Simulation summary

Q: What does r²SCAN+rVV10 give for the reaction SnCl3* → SnCl2* + Cl* (decomposition of an adsorbed fragment; the group's Cl moves to a surface Si atom that is three or more bonds from its site, and its Sn atom bonds to a surface Si atom that is three or more bonds from its site) at neighbouring atoms of two dimers in one row (Si-SnCl3 and Si-Cl) on otherwise adsorbate-free Si(001)-(2×1) (simulation cell of area 2.36 nm²) (remark: the surface rearranged as it relaxed)?
A: The outward dipole moment of the cell at the transition state relative to the unreacted surface is 0.01 e Å, the Hirshfeld partial charge of the reacting Sn at the TS is 0.38 e and the Hirshfeld partial charge of the reacting Cl at the TS is -0.15 e.

Task: estimate the HISS result for Ca on Hf's site next to interstitial F in monoclinic HfO2 [P21/c] (net spin 0 μB at charge -1 and 1 μB at charge -2) (remark: the same atoms are lower as another defect; a lower electronic state was found; it has rearranged away from the named sites; one charge is never the lowest (negative U); from an extrapolated curve; such values missed their lab check).
Answer: reorganization energy in charge state -2, from the optimized geometry of charge state -1 4.73 eV and electron–phonon coupling strength (Huang–Rhys factor) in charge state -2, from the geometry of charge state -1 130

Task: estimate the r2SCAN result for Co on Y's site in cubic Y2O3 [Ia-3] (on the Y site with 6 O neighbours at a mean 2.28 Å, net spin 5 μB at charge +3 and 6 μB at charge +2) (remark: the same atoms are lower as another defect; may be a broken-symmetry spin state; the spin is unsure; one charge would lose its carrier to a band; the host itself traps this carrier about as well; this method missed its lab check).
Answer: trap level E_t − E_v (+3/+2) -0.39 eV and trap depth E_c − E_t (+3/+2) 5.06 eV

Task: estimate the r2SCAN result for a Zn atom (bonded to 4 O; 3.96 Å from the defect) at an O vacancy (charge 0; the missing O was bonded to 4 Zn; nearest metals Zn at 1.7 Å, Zn at 1.7 Å, Zn at 1.8 Å, Zn at 2.4 Å and Zn at 3.2 Å) in In-Zn-O in the amorphous phase (In:Zn at. ratio 1:5) (remark: not checked against measurements; a learned potential made the glass; with the core hole its sign may differ).
Answer: initial-state ΔBE(Zn 1s) vs. the Zn mean in the defect-free film -0.27 eV and Zn 1s binding energy shift in the initial-state approximation, relative to the same atom without the defect -0.05 eV